{"formula": "wurtzite AlN with In on 16.7% of the cation sites", "case": "(0001) film at -2% biaxial strain, one quasi-random Al40In8N48 cell", "xc": "PBEsol", "remark": "the same calculation in r2SCAN+rVV10 missed its lab check", "thickness-extensional coupling factor squared, k_t² [%]": 3.3}
{"formula": "4H-SiC(000-1) surface covered with H atoms", "case": "neutral P atom on C's site, 0.98 nm² supercell", "xc": "r²SCAN+rVV10", "remark": "a state is metallic, and so sensitive to the k-mesh", "change in the cell's outward dipole (with P in the third atomic layer, from the slab with P in the fifth atomic layer) [e Å]": 0.17}
{"formula": "ZnInGaO₄", "sg": "R3m", "case": "magnesium at the indium position, modeled as ordered, q = -1 defects at 1E20/cm³, 300 K, single-mode relaxation-time approximation, no phonon scattering by electrons or holes", "xc": "r²SCAN + T-matrix and Boltzmann transport", "remark": "this method missed its lab check on dopants that give free carriers; the defect's scattering is probably a little low; the real, disordered material conducts heat much less well", "frequency up to which the spectral thermal conductivity integrates to 50% of κ_lat [THz]": 1.7, "mean free path below which phonons carry 50% of the heat [nm]": 210}
{"formula": "aqueous-phase reaction [Sn(NH₃)₂(H₂O)₂]²⁺ + NH₃ → [Sn(NH₃)₃(H₂O)₂]²⁺", "xc": "ωB97M-V/SMD//B3LYP-D4 with 12 explicit outer waters plus a DLPNO-CCSD(T) correction found without them", "remark": "the same calculation in ωB97M-V/SMD missed its lab check; the method's mean absolute error on like measurements is 2.3 log units", "decadic logarithm of the complexation constant at 25 °C": 1.9}
{"formula": "W(110)-(2×1)-O (0.5 ML, threefold hollow sites)", "case": "inhibitor layer of (dimethylamino)trimethylsilane (bound by SiMe3(NMe2) → SiC3H9* + C2H6N*), 1.70 nm² supercell, coverage of 0.6 molecules/nm²", "xc": "r²SCAN+rVV10", "remark": "sensitive to the site", "electron work function [eV]": 4.18}
{"formula": "gas-phase ion-pair formation e⁻ + Co(NMe2)2 → Co(NMe2)⁺ + NMe2⁻ + e⁻", "xc": "r²SCAN-D4//ωB97X-D3(BJ)", "remark": "not checked against measurements", "thermochemical reaction threshold ΔE(0 K) [eV]": 9.15}
{"formula": "amorphous SiO₂ with a surface OH density of 4.1 nm⁻²", "case": "C atom (in C2H5Ga; bonded to 2 H, C and Ga) of the adsorbed product of the step O-H* + O-GaEt2* → (O)2GaEt* + C2H6 (earlier: GaEt3 binds at O-H and loses Et as C2H6), surface coverage 0.69 nm⁻²", "xc": "r²SCAN ΔSCF on r²SCAN+rVV10 geometries", "remark": "not checked against measurements; one small patch, and a learned potential made the glass; the surface is metastable, as it has a lower form; the product may have lower forms", "core-level C 1s binding-energy shift (relative to C bonded to 2 H, C and Ga in gaseous GaEt3) [eV]": 1.02, "initial-state part of the C 1s shift (relative to C bonded to 2 H, C and Ga in gaseous GaEt3) [eV]": 1.52, "final-state (screening) part of the C 1s shift (relative to C bonded to 2 H, C and Ga in gaseous GaEt3) [eV]": -0.50}
{"formula": "electron-impact polar dissociation of Ir(NH₂) gas to NH₂⁻ + Ir⁺", "xc": "B2GP-PLYP-D3(BJ)//ωB97X-D3(BJ)", "remark": "not checked against measurements; a ground state's spin is unsure", "thermochemical reaction threshold ΔE(0 K) [eV]": 11.27}
{"formula": "surface reaction Al(CH₃)₂Cl_ads → Al(CH₃)₂_ads + Cl_ads on single-crystal Rh(211)", "xc": "harmonic transition-state theory on r²SCAN+rVV10//rev-vdW-DF2", "remark": "the same calculation in rev-vdW-DF2 missed its lab check on barriers; it probably has a faster way to split; the slab's lower magnetic state isn't used", "base-10 logarithm of the forward reaction rate constant in s⁻¹ at 200 °C": 11.4, "base-10 logarithm of the forward reaction rate constant in s⁻¹ at 300 °C": 11.6, "base-10 logarithm of the forward reaction rate constant in s⁻¹ at 400 °C": 11.6, "log10 of the backward rate constant in site⁻¹ s⁻¹ at 300 °C and unit coverages": 6.6, "log10 of the reactive sticking coefficient at 300 °C": 0.0}
{"formula": "bare Si(100) in the p(2×2) buckled-dimer reconstruction", "case": "GeH4 adsorbed, 1.18 nm² supercell", "xc": "transition-state theory on optB88-vdW//r²SCAN+rVV10", "remark": "not checked against measurements", "Arrhenius activation energy of molecular desorption at 250 °C [eV]": 0.39, "log10 of the rate constant for non-dissociative desorption in s⁻¹ at 150 °C": 10.2, "log10 of the rate constant for non-dissociative desorption in s⁻¹ at 250 °C": 11.1, "log10 of the rate constant for non-dissociative desorption in s⁻¹ at 350 °C": 11.6, "log10 of the rate constant for non-dissociative desorption in s⁻¹ at 450 °C": 12.0}
{"formula": "extra Al atom in amorphous SiO₂ with one OH group per six Si", "case": "charge q = +1, average of all cells", "xc": "r²SCAN+rVV10 on r²SCAN geometries", "remark": "not checked against measurements; the glass is a bond-switching model; a lower path may be missing", "migration energy barrier to a distance of 10 Å, referenced to the lowest site [eV]": 4.00}
{"formula": "bare Ru(0001)", "case": "reaction Ru(dmbd)(CO)3 → C9H9O3Ru* + H* (by C-H scission; Ru(dmbd)(CO)3 = tricarbonyl(2,3-dimethylbutadiene)ruthenium) at a full inhibitor layer of trimethoxy(propyl)silane (bound by Si(nPr)(OMe)3 → SiC6H15O3* + ½ H2; 1.9 per nm²), 1.57 nm² cell", "xc": "optB88-vdW//r²SCAN+rVV10", "remark": "not checked against measurements; the inhibitors move aside, over an unknown barrier", "ΔE_rxn (separated reactants → adsorbed products) [eV]": 0.40}
{"formula": "gaseous NiH2", "case": "name: nickel dihydride", "xc": "B2GP-PLYP-D3(BJ)//ωB97X-D3(BJ)", "remark": "not checked against measurements; a ground state's spin is unsure", "first vertical ionization energy [eV]": 9.84, "adiabatic ionization energy (AIE) including structural rearrangement of the cation [eV]": 6.69, "electron affinity (adiabatic) [eV]": 2.33}
{"formula": "amorphous oxide with a metal composition of In:Ga:Zn = 1:2:1", "case": "O atom (bonded to 1 In, 1 Ga and 1 Zn; 2.72 Å from the defect) at interstitial H (charge -1; as H on metal; nearest metals Zn at 1.7 Å, In at 2.0 Å, In at 2.6 Å, Zn at 3.0 Å and Ga at 3.1 Å)", "xc": "LAK on r²SCAN geometries", "remark": "such values missed their lab check; a learned potential made the glass; usually not the lowest form at this charge", "C_Q(¹⁷O) [MHz]": 4.99}
{"formula": "monoclinic HfO₂", "sg": "P2₁/c", "case": "phosphorus at the oxygen position, O site with Hf coordination number 4 and average bond distance 2.20 Å, supercell moment 0 μB for charge +5, 1 μB for charge +4, metastable atomic arrangement for charge +5", "xc": "r2SCAN", "remark": "it has rearranged away from the named sites; one charge is never the lowest (negative U); an unsure charge correction; such values missed their lab check", "relaxation energy in charge state +5, from the equilibrium geometry of charge state +4 [eV]": 1.72, "relaxation energy in charge state +4, from the equilibrium geometry of charge state +5 [eV]": 2.41}
{"formula": "isolated neutral Co–Bi diatomic system", "case": "lowest state found, referenced to the free atoms", "xc": "scalar-relativistic PBE0", "remark": "not checked against measurements", "potential energy of interaction with the atoms 0.35 Å apart [eV]": 7949.2, "potential energy of interaction with the atoms 0.4 Å apart [eV]": 5446.9, "potential energy of interaction with the atoms 0.45 Å apart [eV]": 3859.3, "potential energy of interaction with the atoms 0.5 Å apart [eV]": 2787.4, "potential energy of interaction with the atoms 0.6 Å apart [eV]": 1484.2, "potential energy of interaction with the atoms 0.7 Å apart [eV]": 830.6}
{"formula": "4H-SiC", "case": "zinc at the carbon position, polytype: 4H, site: C (hexagonal), charge: -1, unpaired electrons: 1", "xc": "HSE06", "remark": "rough, as its electronic state depends on the k-points", "separation between the zinc atom and each of its 2 nearest silicon atoms [Å]": 2.11, "longitudinal force constant ΦL(Zn–Si) for the 2 Si atoms nearest to Zn [eV/Å²]": 15.4, "Zn–Si distance (3rd nearest Si atom) [Å]": 2.11, "Zn–Si stretching force constant for the 3rd nearest Si atom [eV/Å²]": 14.0, "Zn–Si distance (4th nearest Si atom) [Å]": 2.14, "Zn–Si stretching force constant for the 4th nearest Si atom [eV/Å²]": 12.4}
{"formula": "monoclinic ZrO₂", "case": "rhodium at the zirconium position, M_tot = 1 μ_B at q = 0, M_tot = 0 μ_B at q = -1", "xc": "HISS", "remark": "such values missed their lab check", "relaxation energy in charge state 0, from the equilibrium geometry of charge state -1 [eV]": 0.85, "Huang–Rhys factor S for relaxation in charge state 0 from the geometry of charge state -1": 13, "ħω_eff, charge state q = 0, along the 0/-1 configuration coordinate [meV]": 56, "relaxation energy in charge state -1, from the equilibrium geometry of charge state 0 [eV]": 0.89, "Huang–Rhys factor S for relaxation in charge state -1 from the geometry of charge state 0": 14, "ħω_eff, charge state q = -1, along the 0/-1 configuration coordinate [meV]": 56}
{"formula": "isolated neutral Ti–Co diatomic system", "case": "lowest state found, referenced to the free atoms", "xc": "scalar-relativistic r²SCAN", "remark": "not checked against measurements", "potential energy of interaction with the atoms 0.5 Å apart [eV]": 1064.6, "potential energy of interaction with the atoms 0.6 Å apart [eV]": 536.0, "potential energy of interaction with the atoms 0.7 Å apart [eV]": 283.9}
{"formula": "the gas-phase ion-pair formation e⁻ + InMe(NMe3) → In(NMe3)⁺ + CH3⁻ + e⁻", "xc": "PBE0-D3(BJ)//ωB97X-D3(BJ)", "remark": "not checked against measurements", "thermochemical reaction threshold ΔE(0 K) [eV]": 7.04}
{"formula": "fluorinated β-Ga2O3(010), with 11.6 F per nm²", "case": "reaction Ga* + 3 F* + 3 SiI4(g) → Ga vacancy + GaI3(g) + 3 SiFI3(g) at a top Ga atom (originally bonded to 3 F and 2 O), 1.37 nm² cell", "xc": "r²SCAN+rVV10", "remark": "this method missed its lab check on which materials etch; the surface is metastable, as it has a lower form", "net reaction energy per atom removed [eV]": 1.53}
{"formula": "solid Ti(C8H11)2Cl2 (C8H11 has SMILES Cc1c[c-](C)cc1C)", "case": "C2/c molecular crystal with 2 formula units in the primitive unit cell", "xc": "rev-vdW-DF2", "volumetric mass density [g/cm^3]": 1.489, "unit cell dimension along the unique axis [Å]": 6.560}
{"formula": "dissociation of adsorbed SiI₃N(CH₃)₂ into adsorbed N(CH₃)₂ and SiI₃ on the Si-terminated (112) surface of tetragonal WSi₂", "xc": "harmonic transition-state theory on RPBE//rev-vdW-DF2", "remark": "only an estimate, as no saddle converged; further bonds break past the saddle; the reactant is unbound in this method, so this means little", "base-10 logarithm of the forward reaction rate constant in s⁻¹ at 200 °C": 9.6, "base-10 logarithm of the forward reaction rate constant in s⁻¹ at 300 °C": 10.1, "base-10 logarithm of the forward reaction rate constant in s⁻¹ at 400 °C": 10.4}
{"formula": "Co", "sg": "P6₃/mmc", "case": "decohesion at a (0001) layer of yttrium atoms substituting for cobalt, Γ_Y = 4.78 nm⁻² (1 per 4 primitive 2D cells), cell charge q = 0, cleaved between atomic planes spaced by 1.98 Å", "xc": "RPBE on rescaled PBEsol geometries", "remark": "not checked against measurements", "relaxed cleavage energy (sum over both faces) [J m-2]": 1.783}